Al1 C2 Nb3 in No. 194, dilute Sb dopant by r2SCAN meta-GGA => ΔH_sol(Sb on Al site) 0.10 eV, solution energy of Sb on the Al site at saturation 0.37 eV, change in supercell volume on replacing one aluminum atom with antimony 2.8 Å³